DFT results

CaRu2Se5 (Pmmn, orthorhombic) by r²SCAN → max. atomic moment 0.27 μB, saturation magnetic polarisation Js 0.00 T, Fermi-level spin polarization magnitude 0.00 %, FM stabilisation energy against the most favourable competing order -11 meV per magnetic atom